DFT-r2SCAN predicts that NaMgCuH4 (space group P21/m) has a field gradient Vzz (Na) of 0.48 ×10²¹ V/m², a field gradient's asymmetry (Na) of 0.66, a quadrupole coupling size (Na) of 1.19 MHz, a highest NQR line (Na) of 0.639 MHz, a field gradient Vzz (Mg) of -1.12 ×10²¹ V/m² and a field gradient's asymmetry (Mg) of 0.68.
DFT-r2SCAN gives tetragonal Fe2Ge (space group I4/mmm, tetragonal) a colour CIELAB (L*) of 78, a colour CIELAB (a*) of 1, a colour CIELAB (b*) of 2 and a colour CIELAB (C*) of 2.
DFT-r2SCAN predicts that CaMgNi10 (space group Pmmm) has a magnetisation of 0.39 T and a spin polarisation at Fermi level of -66 %.
DFT-r2SCAN predicts that orthorhombic MnNi5Rh2 (space group Pbam, orthorhombic) has a mean Bader charge (Mn) of 0.77 e, a mean Bader charge (Ni) of 0.03 e and a mean Bader charge (Rh) of -0.47 e.
r2SCAN+rVV10 gives triclinic C13H12Cl3N3Zn (space group P-1, triclinic) an electron density of states mass of 10 m_e, an effective density of conduction states at 300 K of 8.1e+20 per cm³, a distance to the next conduction band of 0.11 eV, a hole mass of 34 m_e, a hole density of states mass of 12 m_e and an effective density of valence states at 300 K of 1.1e+21 per cm³.
DFT-r2SCAN gives monoclinic PdAu3Sn4 (space group P2/c, monoclinic) a states at the Fermi level per eV per atom of its element (Pd 4d) of 0.19, a states at the Fermi level per eV per atom of its element (Au 5d) of 0.091, a states at the Fermi level per eV per atom of its element (Sn 5s) of 0.087 and a states at the Fermi level per eV per atom of its element (Sn 5p) of 0.49.
DFT-r2SCAN predicts that hexagonal DyZnGa (space group P6_3/mmc, hexagonal) has a nearest neighbours (Zn–Ga) of 2.51 Å and a nearest neighbours (Dy–Zn) of 3.10 Å.
DFT-r2SCAN predicts that orthorhombic NaTa3N5 (space group Cmcm, orthorhombic) has a density of 9.98 g/cm³.